Simulation summary

| compound | symmetry | case | functional | remark | vacuum work function [eV] |
|---|---|---|---|---|---|
| MoTa₇ | - | (100)-oriented film, about 9 Å thick ({110} on the underlying cubic axes), with Mn for the outermost Mo | PBEsol | - | 4.71 |
| Ag₂Ba₂Ca₃(110) slab | C2/m | 4.2 Å film | r2SCAN | - | 2.41 |
| In4GaTe3Se2 | R3m | (010) surface, 8.4 Å film | HSE06 | - | 4.58 |
| TaNbWMo3 | P21/m | (100) surface, 13.5 Å film | r2SCAN+SOC | - | 4.57 |
| AsMoP(010) slab | Cmc2₁ | 22.9 Å film | LDA | - | 4.97 |
| Al₆Au₂Pd(100) slab | Immm | 8.5 Å film | r2SCAN | - | 4.47 |
| F₃Yb | - | (010)-oriented film, about 10 Å thick, with Br for the outermost F | N12 | doubtful: the result may owe much to the strain of another method's geometry | 5.09 |
| RhRuTiZn | - | (110)-oriented film, about 9 Å thick, with Co for the outermost Rh | PBEsol | - | 4.66 |
| CuNiSc(100) slab | Cmcm | 5.9 Å film | PBEsol | - | 4.06 |
| IrRh2Pt | R-3m | (11-20) surface, 4.1 Å film | MS0 | - | 4.70 |
| CoPd₂(001) slab | Immm | 8.1 Å film | BEEF-vdW | - | 4.81 |
| Cu₅Pd₂Rh(100) slab | I4/mmm | 3.8 Å film | LDA | - | 5.20 |
| CaIn₂Ni₂(001) slab | C2/m | 9.7 Å film | r2SCAN+rVV10 | - | 4.11 |
| SiTe | - | gallium dopant on a silicon site (Ga_Si) in a sheet, 1 in 18 | mTASK | doubtful | 4.39 |
| CoMoP(100) slab | Pnma | 11.5 Å film | HISS | - | 5.09 |
| Ge₃Rh₅(100) slab | Pbam | 5.4 Å film | HSE06 | - | 4.61 |
| UCoAs2 | P4/nmm | (100) surface, 7.8 Å film | LDA | - | 4.28 |
| AuPd₈Sn₂(001) slab | Immm | 12.0 Å film | SG4 | - | 4.70 |
| PtSiZr(10-10) slab | P-62m | 9.5 Å film | HSE12 | - | 4.32 |
| Nb₄Ta(001) slab | I4/m | 8.2 Å film | PBEsol | - | 3.71 |
| CrNi₄(110) slab | I4/m | 3.9 Å film | HLE17 | - | 5.10 |
| NiPtZn₃(001) slab | C2/c | 6.4 Å film | SG4 | - | 4.71 |
| C₄NbSiTi₂(11-20) slab | P3m1 | 6.5 Å film | r2SCAN | - | 3.52 |
| EuPd₃(111) slab | Pm-3m | 9.5 Å film | HSE06 | - | 3.37 |
| Al₂CNb₃(001) slab | P4₁32 | 7.1 Å film | HISS | - | 4.00 |
| CuHfP2 | P4/nmm | (100) surface, 10.6 Å film | HSEsol | - | 4.80 |
| Zr4Cu3 | I4/mmm | (100) surface, 8.0 Å film | PBEsol | - | 3.54 |
| Sc3Rh | Pnma | (001) surface, 9.0 Å film | HSE06 | - | 2.89 |
| MgPtZr₂ | - | (110)-oriented film, about 12 Å thick, with Ca for the outermost Mg | HSE06 | - | 3.23 |
| BaNi₂Si(11-20) slab | R-3m | 12.0 Å film | LDA | - | 2.08 |
| Ag4Al | I4/m | (110) surface, 13.5 Å film | PBEsol | - | 4.21 |
| MoReS₃Se | P2/m | two-dimensional crystal, 1 layer | r2SCAN+D3(BJ) | doubtful | 4.75 |